First-principles data

Within MS2, Cd substituting for Al (next to 4 Sb) in In2Al2PSb3 (P3m1) (25% Cd) is found to have a theoretical widest gap near the Fermi level of 0.216 eV and a theoretical gap between filled and empty levels of 0.000 eV.
A neutral missing B atom in AlB2-type tantalum diboride (tantalum-rich, 24 atoms/cell) was studied in MACE-MPA-0 (machine-learned potential), where its formation energy equals -0.67 eV.
Within PBE0@PBE, GaAlAsSb (R3m) is found to have a theoretical smallest direct gap of 1.649 eV.
The (001) surface plane of orthorhombic nickel monogermanide (thickness t = 11.5 Å) was studied in PBEsol, where its mean distance to the nearest neighbour equals 2.330 Å, its distance between the film's outermost nuclei equals 10.29 Å and its shortest distance between two atoms equals 2.314 Å.
Within PBEsol, Ag replacing Pt in PtPdSi2 (P21/m) (doped with 25% silver) is found to have a density of states within about 0.4 eV of the Fermi level of 0.290 states/eV per atom.
The (10-10) surface plane of GaSc2N3 (P-3m1) (thickness t = 10.8 Å) was studied in PBEsol, where its ionization energy equals 4.35 eV.
The neutral O interstitial in Al12MoWTa2 (Pmmm) (32-atom supercell, elemental reference states) was studied in LAK (remark: doubtful: it includes the strain energy of another functional's geometry), where its formation energy equals -1.23 eV.
Within PBEsol+D3, the (010) surface of InS (Pnnm) (5.3 Å film) is found to have a work function of 4.74 eV.
Within SevenNet-0+D3(BJ) (machine-learned potential), a two-dimensional crystal of CdI2-type stannic selenide (layer number N = 1) is found to have a cleavage energy of 0.33 J/m².
A two-dimensional crystal of Ga2In6Se6TeS was studied in PBEsol, where its formation energy equals -0.46 eV per atom.
Within r2SCAN+D3(BJ), the (100) surface plane of HfZrO4 (hafnium zirconate) (Pmmn) (thickness t = 7.2 Å) is found to have an ionization energy of 6.11 eV.
Within PBE, the (001) surface of GeSiO4 (P21) (14.3 Å film) is found to have an ionization energy of 8.09 eV.
Zn2Cd2TeSe3 (Fmm2) was studied in Stillinger-Weber (force field), where its volume equals 26.6 Å³ per atom.
AlPO4 (aluminium orthophosphate) (I-4) was studied in PBE+D3(BJ), where its theoretical smallest direct gap equals 5.731 eV.
A two-dimensional crystal of 4H-stannic sulfide (P63mc) (layer number N = 1) was studied in HSE06@PBE, where its ionization energy equals 7.31 eV. Experiment gives SnS2 (P-3m1) an ionisation energy of 6.44 eV (single crystal, 300 K, slight surface contamination, possible band bending, XPS).
Within PBEsol, a neutral N antisite on the S site in ZnCdC4N4S4 (I-4) (28-atom supercell) is found to have a mean outward shift of the defect site's first shell of neighbours of -0.030 Å and a largest shift of a host atom of 0.225 Å.